{"compound": "Mo(C6H6)(CO)3* → Mo(cyclo[CCHCHCHCHCH])(CO)3* + H* on Mo(110) with 9.1 NH per nm² adsorbed beforehand", "system": "slab cell with a surface area of 1.75 nm²", "method": "harmonic transition-state theory on optB88-vdW//rev-vdW-DF2", "remark": "the same calculation in rev-vdW-DF2 missed its lab check on clean surfaces' barriers; the layer rearranges into a lower form than its reference; the barrier may be too high, as the path starts above the reactants' lowest state; counts from the reactant's rearranged layer; the top may be too high, as its layer is in a higher form than the reactant's; may be too fast, as any rise to the separated fragments isn't counted", "lg(k_fwd/s⁻¹) at 200 °C": -1.1, "lg(k_fwd/s⁻¹) at 300 °C": 1.6, "lg(k_fwd/s⁻¹) at 400 °C": 3.4}
{"compound": "reaction Cu(hfac)(vtms)* → Cu(hfac)* + vtms* on Al/Cu-terminated η2-CuAl(001) (axes b < c < a)", "system": "hfac: hexafluoroacetylacetonate, vtms: vinyltrimethylsilane, SiC5H12", "method": "harmonic transition-state theory on RPBE//rev-vdW-DF2", "remark": "it probably has a faster way to split; only an estimate, as no saddle converged", "lg(k_fwd/s⁻¹) at 200 °C": 10.6, "lg(k_fwd/s⁻¹) at 300 °C": 11.1, "lg(k_fwd/s⁻¹) at 400 °C": 11.4, "log₁₀(k_−1/s⁻¹), reverse step, per site with θ = 1 for each reacting adsorbate, T = 300 °C": 5.1, "log10 of the reactive sticking probability at 300 °C": 0.0}
{"compound": "reaction SiCl* + H* → HCl* + Si* on Ni-terminated δ-Ni2Si(100) (axes b < a < c) precovered with 15.3 Si per nm²", "system": "slab cell with a surface area of 1.05 nm²", "method": "harmonic transition-state theory on optB88-vdW//rev-vdW-DF2", "remark": "the same calculation in rev-vdW-DF2 missed its lab check on clean surfaces' barriers; the surface itself rearranges; the barrier may be too high, as the path starts above the reactants' lowest state", "log₁₀(k1/s⁻¹), forward step, per site with θ = 1 for each adsorbed reactant, T = 200 °C": -5.2, "log₁₀(k1/s⁻¹), forward step, per site with θ = 1 for each adsorbed reactant, T = 300 °C": -1.9, "log₁₀(k1/s⁻¹), forward step, per site with θ = 1 for each adsorbed reactant, T = 400 °C": 0.4}
{"compound": "reaction Ni(CH3C(O)CHC(CH2)O)(acac)* → Ni(acac)* + CH3C(O)CHC(CH2)O* on Ni/Si-terminated NiSi(010) (axes b < a < c)", "system": "acac: acetylacetonate", "method": "harmonic transition-state theory on RPBE//rev-vdW-DF2", "remark": "the surface itself rearranges; a lower path, on which other bonds change too, may exist; may include a sideways shift of the top layer, which this method favours", "lg(k_fwd/s⁻¹) at 200 °C": 7.9, "lg(k_fwd/s⁻¹) at 300 °C": 8.2, "lg(k_fwd/s⁻¹) at 400 °C": 8.3}
{"compound": "reaction Ru(Me-amd)2(CO)2* → Ru(CH3NC(CH3)NCH2)(Me-amd)(CO)2* + H* on Ru(0001) precovered with 1.3 Me-amd per nm²", "system": "1.59 nm² cell, Me-amd: N,N'-dimethylacetamidinate", "method": "harmonic transition-state theory on optB88-vdW//rev-vdW-DF2", "remark": "the same calculation in rev-vdW-DF2 missed its lab check on clean surfaces' barriers; the search may have missed a lower arrangement of the layer; may be too fast, as any rise to the separated fragments isn't counted", "lg(k_fwd/s⁻¹) at 200 °C": 8.6, "lg(k_fwd/s⁻¹) at 300 °C": 9.4, "lg(k_fwd/s⁻¹) at 400 °C": 10.0, "log₁₀ of the reaction probability per gas-surface collision at 300 °C, without blocking by the layer": 0.0}
{"compound": "reaction Sc(acac)3* → Sc(acac)2* + acac* on Al/Sc-terminated Al3Sc(111) precovered with 6.9 H per nm²", "system": "2.03 nm² cell, acac: acetylacetonate", "method": "harmonic transition-state theory on rev-vdW-DF2", "remark": "this method missed its lab check on clean surfaces' barriers; the search may have missed a lower arrangement of the layer; DFT didn't follow the whole path; may be too fast, as any rise to the separated fragments isn't counted", "lg(k_fwd/s⁻¹) at 200 °C": 1.4, "lg(k_fwd/s⁻¹) at 300 °C": 3.6, "lg(k_fwd/s⁻¹) at 400 °C": 5.2, "log₁₀ of the reaction probability per gas-surface collision at 300 °C, without blocking by the layer": -0.1}
{"compound": "step in which adsorbed W(C2H5)Cl5 and adsorbed H react to give adsorbed WCl5 and adsorbed C2H6 on W(110)", "method": "harmonic transition-state theory on r2SCAN+rVV10//rev-vdW-DF2", "remark": "the same calculation in rev-vdW-DF2 missed its lab check on barriers; only an estimate, as no saddle converged", "log₁₀(k1/s⁻¹), forward step, per site with θ = 1 for each adsorbed reactant, T = 200 °C": 10.0, "log₁₀(k1/s⁻¹), forward step, per site with θ = 1 for each adsorbed reactant, T = 300 °C": 10.3, "log₁₀(k1/s⁻¹), forward step, per site with θ = 1 for each adsorbed reactant, T = 400 °C": 10.5, "log₁₀(k_−1/s⁻¹), reverse step, per site with θ = 1 for each reacting adsorbate, T = 300 °C": -13.8}
{"compound": "HCOOH(a) → HCO(a) + OH(a) on Rh(111) precovered with 3.0 × 10¹⁴ PF3/cm²", "system": "slab cell with a surface area of 1.01 nm²", "method": "harmonic transition-state theory on r2SCAN+rVV10//rev-vdW-DF2", "remark": "the same calculation in rev-vdW-DF2 missed its lab check on clean surfaces' barriers; the barrier may be too high, as the path starts above the reactants' lowest state; the slab's lower magnetic state isn't used", "lg(k_fwd/s⁻¹) at 200 °C": 7.1, "lg(k_fwd/s⁻¹) at 300 °C": 8.0, "lg(k_fwd/s⁻¹) at 400 °C": 8.6, "log₁₀(k_−1/s⁻¹), reverse step, per site with θ = 1 for each reacting adsorbate, T = 300 °C": 6.4}